Si(111) with a single hydrogen atom chemisorbed on each first-layer silicon atom, etch step (*Si)GeHCl2 + H2O(g) → *SiH + GeHCl2(OH)(g) (H2O breaking the last Ge-Si back bond), 1.15 nm² cell by HSE06-D3(BJ)//r²SCAN+rVV10 with a ωB97M-V cluster correction (remark: not checked against measurements) => reactant adsorption energy (negative if bound) -0.23 eV, ΔE (separated reactants → separated products) 0.39 eV, reaction energy before product desorption (relative to isolated reactants) 0.08 eV, desorption energy of the gas-phase product 0.31 eV
α-quartz SiO₂(0001) surface with 9.7 geminal OH groups per nm², etch step (*O)SiF3 + Cl2(g) → *OCl + SiClF3(g) (Cl2 breaking the last Si-O back bond; once the site has reacted with 1 HF), 1.44 nm² cell by RPBE//r²SCAN+rVV10 (remark: not checked against measurements) => reactant adsorption energy (negative if bound) 0.10 eV, ΔE (separated reactants → separated products) 0.97 eV, reaction energy before product desorption (relative to isolated reactants) 1.14 eV, desorption energy of the gas-phase product -0.17 eV
otherwise H-covered Si(001)-2×1, reaction Si3H8(g) → Si2H5* + SiH3* (dissociative adsorption) at neighbouring atoms of two dimers in one row (bare Ge and bare Ge), 2.36 nm² cell by HSE06-D3(BJ)//r²SCAN+rVV10 (remark: not checked against measurements) => adsorption energy before reaction (negative if bound) -0.79 eV, reaction energy from separated reactants to product -2.68 eV